First-principles data

compound, symmetry, case, theory, remark, result
cubic double perovskite Ba2ScTaO6, -, -, GGA-PBEsol, -, formation energy from the elements -3.30 eV atom⁻¹
Al3InSb3N, R3m, -, GGA-PBEsol, -, cell volume per atom 24.3 A^3/atom
monoclinic Al2B3As5, "Cm, no. 8", -, GGA-PBEsol, -, computed maximum gap around the Fermi energy 0.223 eV; computed gap between the highest occupied and lowest unoccupied levels 0.223 eV
rhombohedral BiSbSeTe2, "R3m, no. 160", "atomically thin sheet, 2 layers", r2SCAN+D3(BJ), doubtful, electron affinity (EA) 4.57 eV
TiNbB2, Amm2, "neutral H interstitial, 28-atom cell", r²SCAN, "doubtful: the average over energy may be far from the value at the Fermi level itself, and can even change the other way", electronic DOS in a window of about ±0.4 eV centered on the Fermi energy 0.342 states/eV per atom
hexagonal TiCoGe, "P-62m, no. 189", -, GGA-PBE, -, magnetic moment 0.10 Bohr magnetons per atom
InGaSeTe, C2, "(100) surface, 8.4 Å film", GGA-PBE, -, ionization potential 4.93 eV
tetragonal Mn2ZnAl (110) surface, "P4/mmm, no. 123", 7.7 Å film, DFT-LDA, -, electronic DOS in a window of about ±0.2 eV centered on the Fermi energy 0.875 states/eV per atom; spin polarisation near the Fermi level -28.10 %; largest on-site spin moment 3.025 μB